Computed values

DFT (PBEsol) run on Ga2SbAs [No. 31] (remark: doubtful: the gap is so narrow that the bands may be crossed or inverted) finished: calculated band gap = 0.08 eV [experimental value: GaAs0.5Sb0.5 (alloy, F-43m): band gap 0.81 eV]
hybrid DFT (HSE06) run on SnGeSe2 [No. 12] finished: calculated band gap = 0.00 eV